* methylated a-SiO₂ representing SiOCH, with surface densities of 2.8 nm⁻² for Si-CH₃ and 1.4 nm⁻² for OH, reaction [C4H7O2]* + Ru(EtCp)2 → EtCp* + [C4H7O2]Ru(EtCp) (Ru(EtCp)2 = bis(ethylcyclopentadienyl)ruthenium) at a full inhibitor layer of butanoic acid (bound by nPrCOOH + OH* → C4H7O2* + H2O; 0.7 per nm²), 1.45 nm² cell, gas at 10 Pa: transition-state theory on rev-vdW-DF2//r2SCAN+rVV10 (remark: not checked against measurements; a higher saddle may lie on the way; from a constrained structure, not a true saddle; one patch of a glass that a learned potential made; the slab may have a lower form; with estimated vibrations) base-10 logarithm of the per-site net rate in s⁻¹ at 150 °C, assuming no competing reactions -29.6, base-10 logarithm of the per-site net rate in s⁻¹ at 250 °C, assuming no competing reactions -23.8, base-10 logarithm of the per-site net rate in s⁻¹ at 350 °C, assuming no competing reactions -20.1
* amorphous Si₃N₄ with surface densities of 4.3 NH₂ and 4.3 NH per nm², reaction [C4H11N]* + HfCl4 → [C4H11N]·HfCl4* at a full inhibitor layer of butylamine (bound by BuNH2 → C4H11N*; 1.7 per nm²), 1.16 nm² cell, gas at 10 Pa: transition-state theory on optB88-vdW//r2SCAN+rVV10 (remark: not checked against measurements; an unconfirmed saddle; its edge-sharing tetrahedra may be unusually reactive; one patch of a glass that a learned potential made; the product can fall back, so it assumes a further step that takes 1 s; the reference layer relaxed to a lower form; the separated products may be too high; the slab has a lower form; with estimated vibrations) base-10 logarithm of the per-site net rate in s⁻¹ at 150 °C, assuming no competing reactions -8.8, base-10 logarithm of the per-site net rate in s⁻¹ at 250 °C, assuming no competing reactions -7.2, base-10 logarithm of the per-site net rate in s⁻¹ at 350 °C, assuming no competing reactions -6.0